Calculated properties

At the r2SCAN level, an In atom (with a share of the trapped electrons; neighbours O at 2.11, 2.25, 2.34 and 2.50 Å; nearest metal In at 3.25 Å; 2.19 Å from the defect) at an O vacancy (charge 0; the missing O was bonded to 1 In, 1 Ga and 1 Zn; nearest metals Zn at 2.2 Å, In at 2.2 Å, Ga at 2.6 Å, Zn at 3.2 Å and Zn at 3.3 Å) in low-density amorphous InGaZnO4 (5.53 g/cm³) (remark: a learned potential made the glass; it may ionize in a larger cell) shows a gain ΔNs in sphere-integrated s-state occupation, referenced to the same atom in the defect-free system of 0.21.
According to transition-state theory on HSE06-D3(BJ)//r2SCAN+rVV10, the reaction [C6H4N3]* + HfCp(NMe2)3 → NMe2* + [C6H4N3]Hf(C5H5)(NMe2)2 (HfCp(NMe2)3 = (cyclopentadienyl)tris(dimethylamido)hafnium) at a full inhibitor layer of benzotriazole (bound by benzotriazole + OH* → C6H4N3* + H2O; 2.1 per nm²) on amorphous SiO2 surface with an OH density of 4.1 nm⁻² (1.45 nm² cell, gas at 10 Pa) (remark: not checked against measurements; an unconfirmed saddle; one patch of a glass that a learned potential made; the slab has a lower form; with estimated vibrations) has a log10(k/s⁻¹) from the adsorbed state at 250 °C of -2.7.